GAM run on Sc12Ga2AlZn [Imm2] (remark: doubtful: it includes the strain energy of another functional's geometry) finished: ΔE_mix vs. P-6m2 Sc6GaAl and P-6m2 Sc6GaZn = -0.504 meV/atom